Calculated properties

At the RPBE level, Fe_Si in cubic cobalt disilicide [Fm-3m, No. 225] (remark: not checked against measurements) shows a formation energy relative to that of Fe's most stable site (extreme Co-rich limit, where a native defect costs no energy) of 1.13 eV, a formation energy relative to that of Fe's most stable site (extreme Si-rich limit, where a native defect costs no energy) of 1.90 eV and a formation energy relative to that of Fe's most stable site (chemical potentials midway between their two extremes) of 1.35 eV.

According to DFT (PBEsol), Fe_Al in cubic nickel monoaluminide [Pm-3m, No. 221] (remark: not checked against measurements) has a formation energy relative to that of Fe's most stable site (extreme Ni-rich limit, where a native defect costs no energy) of 0.00 eV, a formation energy relative to that of Fe's most stable site (extreme Al-rich limit, where a native defect costs no energy) of 1.78 eV and a formation energy relative to that of Fe's most stable site (chemical potentials midway between their two extremes) of 0.79 eV.

According to r2SCAN meta-GGA, Fe_Al in cubic ruthenium monoaluminide [Pm-3m, No. 221] (remark: not checked against measurements) has a formation energy relative to that of Fe's most stable site (extreme Ru-rich limit, where a native defect costs no energy) of 0.00 eV, a formation energy relative to that of Fe's most stable site (extreme Al-rich limit, where a native defect costs no energy) of 0.81 eV and a formation energy relative to that of Fe's most stable site (chemical potentials midway between their two extremes) of 0.00 eV.